First-principles data

optB88-vdW//rev-vdW-DF2 predicts that the reaction IrCl(CO)3* → Ir(CO)3* + Cl* on Si-terminated IrSi(011) (axes b < a < c) precovered with 7.6 I per nm² (supercell area of 1.57 nm²) (remark: the same calculation in rev-vdW-DF2 missed its lab check on clean surfaces' barriers; the saddle has no imaginary mode on a rigid slab; the layer rearranges into a higher form than its reference, and a lower one may exist) has an activation energy from the adsorbed reactant of 2.62 eV and an ETS relative to the gas-phase reactant of 1.88 eV. optB88-vdW//rev-vdW-DF2 gives SiCl4(ad) → SiCl3(ad) + Cl(ad) on RuSi(110) (CsCl prototype, Ru/Si-terminated) with TMM precoverage 2.1 nm⁻² (0.97 nm² cell, tmm: trimethylenemethane) (remark: the same calculation in rev-vdW-DF2 missed its lab check on clean surfaces' barriers; DFT didn't follow the whole path) an activation energy from the adsorbed reactant of 0.74 eV and an ETS relative to the gas-phase reactant of 0.09 eV. optB88-vdW//rev-vdW-DF2 predicts that the bond-breaking step Rh(CH2CHCH2)3* → Rh(CH2CHCH2)2(CH2CHCH)* + H* on oxygen-precovered rhodium (211), 7.9 O nm⁻² (supercell area of 1.78 nm²) (remark: the same calculation in rev-vdW-DF2 missed its lab check on clean surfaces' barriers) has an activation energy from the adsorbed reactant of 0.49 eV and an ETS relative to the gas-phase reactant of -1.49 eV. rev-vdW-DF2 predicts that the reaction cyclo[CH2CHCHCHCHCH]* → C6H6* + H* on Al/Ru-terminated RuAl(110) (remark: this method missed its lab check) has an activation energy from the adsorbed reactant of 0.63 eV. RPBE//rev-vdW-DF2 predicts that hydrogen loss from adsorbed CH3CH2CH2 (CH3CH2CH2* → CH3CHCH2* + H*) on the Mo/Si-terminated (110) slab of tetragonal MoSi2 has an activation energy from the adsorbed reactant of 1.10 eV. RPBE//rev-vdW-DF2 gives SiH2Cl2* → SiHCl2* + H* on Co/Si-terminated CoSi(100) with 4.3 preadsorbed PF3 per nm² (supercell area of 1.17 nm²) (remark: the reactant is unbound in this method, so this means little) an activation energy from the adsorbed reactant of 0.30 eV. r2SCAN+rVV10//rev-vdW-DF2 gives the reaction Ir(MeCp)(cod)* → Ir(MeCp)* + cod* on Ir(111) precovered with 3.7 NH per nm² (1.61 nm² cell, cod: 1,5-cyclooctadiene) (remark: the same calculation in rev-vdW-DF2 missed its lab check on clean surfaces' barriers; the layer has a lower arrangement that the search missed; the layer rearranges into a higher form than its reference, and a lower one may exist; the search may have missed a lower arrangement of the layer; the path may rise further; only an estimate, as no saddle converged) an activation energy from the adsorbed reactant of 2.70 eV and an ETS relative to the gas-phase reactant of 1.38 eV. r2SCAN+rVV10//rev-vdW-DF2 predicts that Al(CH3)2Cl* → Al(CH3)2* + Cl* on Al3Sc(111) (Al/Sc-terminated) with 2.5 nm⁻² of preadsorbed N,N'-dimethylacetamidinate (2.03 nm² cell, Me-amd: N,N'-dimethylacetamidinate) (remark: the same calculation in rev-vdW-DF2 missed its lab check on clean surfaces' barriers) has an activation energy from the adsorbed reactant of 0.27 eV and an ETS relative to the gas-phase reactant of -1.06 eV. r2SCAN+rVV10//rev-vdW-DF2 predicts that the dissociation of adsorbed Ru(CH2CHCH2)2 into adsorbed Ru(CH2CHCH2)(CH2CHCH) and H on Ru(0001) (remark: the same calculation in rev-vdW-DF2 missed its lab check) has an activation energy from the adsorbed reactant of 0.23 eV. r2SCAN+rVV10//rev-vdW-DF2 predicts that the reaction I2* → 2 I* on Si-terminated MnP-type RhSi(011) (axes b < a < c) precovered with 8.8 Cl per nm² (supercell area of 1.58 nm²) (remark: the same calculation in rev-vdW-DF2 missed its lab check on clean surfaces' barriers; the saddle has no imaginary mode on a rigid slab) has an activation energy from the adsorbed reactant of 0.57 eV and a reverse barrier height, Eb,rev, from products at infinite separation on the surface of 2.03 eV. r2SCAN+rVV10//rev-vdW-DF2 predicts that the decomposition of adsorbed CHC into adsorbed CH and adsorbed C on Al/Cu-terminated θ-CuAl2(101) (remark: the same calculation in rev-vdW-DF2 missed its lab check; the saddle has no imaginary mode on a rigid slab; the surface itself rearranges) has an activation energy from the adsorbed reactant of 1.30 eV. RPBE//rev-vdW-DF2 gives the reaction Hf(CH3O)(MeCp)2(NH2)* → Hf(CH3O)(MeCp)2(NH)* + H* on Hf/N-terminated HfN(100) an activation energy from the adsorbed reactant of 1.36 eV. r2SCAN+rVV10//rev-vdW-DF2 gives SiBr2N(CH3)2* dissociation into SiBrN(CH3)2* and Br* on the Si-terminated C49-TiSi2(021) surface (a < c < b) (remark: the same calculation in rev-vdW-DF2 missed its lab check) an activation energy from the adsorbed reactant of 0.04 eV. r2SCAN+rVV10//rev-vdW-DF2 predicts that surface decomposition of CH4* to CH3* + H* on the Al termination of Ni2Al3(10-11) (remark: the same calculation in rev-vdW-DF2 missed its lab check) has an activation energy from the adsorbed reactant of 1.14 eV and an ETS relative to the gas-phase reactant of 1.00 eV. RPBE//rev-vdW-DF2 gives bond scission in Al(CH3)2Cl* giving Al(CH3)Cl* and CH3* on the Al-terminated (110) facet of Al3Ti bearing 17.1 Al adatoms per nm² (supercell area of 1.4 nm²) (remark: the barrier may be too high, as the path starts above the reactants' lowest state) an activation energy from the adsorbed reactant of 0.39 eV and an ETS relative to the gas-phase reactant of 0.19 eV. optB88-vdW//rev-vdW-DF2 gives the reaction SiH2I2* → SiHI2* + H* on Si-terminated PtSi(011) (axes b < a < c) precovered with 6.3 Cl per nm² (supercell area of 1.58 nm²) (remark: the same calculation in rev-vdW-DF2 missed its lab check on clean surfaces' barriers; the surface itself rearranges) an activation energy from the adsorbed reactant of 1.45 eV, a reverse barrier height, Eb,rev, from products at infinite separation on the surface of 1.08 eV and an ETS relative to the gas-phase reactant of 0.97 eV.